Simulation summary

According to RPBE//r²SCAN+rVV10, the reaction Ga(HCOO)2* + F* → Ga vacancy + GaF(HCOO)2(g) at a top Ga atom (originally bonded to 3 F and 2 O) on fluorinated β-Ga2O3(010), with 11.6 F per nm² (1.37 nm² cell) (remark: not checked against measurements; the surface is metastable, as it has a lower form) has an E_des of the etch product of 2.39 eV.

At the r²SCAN+rVV10 level, the reaction Pd(NH3)* + 2 Cl* → Pd vacancy + PdCl2(NH3)(g) at a top Pd atom (originally bonded to 4 Cl) on α-PdCl₂, (110) surface (1.55 nm² cell) (remark: not checked against measurements) shows an E_des of the etch product of 4.06 eV.

According to ωB97M-V//r²SCAN+rVV10, the reaction Al(OCH3)3* → Al vacancy + Al(OCH3)3(g) at a top Al atom (originally bonded to 3 O and 3 F) on surface-fluorinated α-Al₂O₃(0001), 15.3 F nm⁻² (1.37 nm² cell) (remark: not checked against measurements; a state may be metastable) has an E_des of the etch product of 5.49 eV.

According to ωB97M-V//r²SCAN+rVV10, the reaction In(CO)* + 3 F* → In vacancy + InF3(CO)(g) at a top In atom (originally bonded to 6 F) on InF3(01-12) (1.17 nm² cell) (remark: not checked against measurements) has an E_des of the etch product of 4.65 eV.

According to HSE06-D3(BJ)//r²SCAN+rVV10, the reaction Al(NMe2)2* + F* → AlF(NMe2)2(g) at the added Al atom (originally bonded to 5 F) on α-AlF₃(011̄2) decorated with a single added AlF₃ unit (1.92 nm² cell) (remark: not checked against measurements) has an E_des of the etch product of 3.98 eV.

According to rev-vdW-DF2//r²SCAN+rVV10, the reaction Hf(CH3COO)4* + 4 H* (on O) → Hf vacancy holding 4 H + Hf(CH3COO)4(g) at a top Hf atom (originally bonded to 5 O) on bare amorphous HfO2 (1.19 nm² cell) (remark: not checked against measurements; a state may be metastable; crowded by its periodic images; one patch of a glass that a learned potential made) has an E_des of the etch product of 2.95 eV.

According to r²SCAN+rVV10, the reaction Zn* + 2 F* → Zn vacancy + ZnF2(g) at a top Zn atom (originally bonded to 5 F) on (110)-oriented ZnF₂ surface (1.65 nm² cell) (remark: not checked against measurements) has an E_des of the etch product of 4.03 eV.

According to ωB97M-V//r²SCAN+rVV10, the reaction Ca(CH3)2* → Ca vacancy + Ca(CH3)2(g) at a top Ca atom (originally bonded to 7 F) on (111)-oriented CaF₂ surface (1.52 nm² cell) (remark: not checked against measurements) has an E_des of the etch product of 5.76 eV.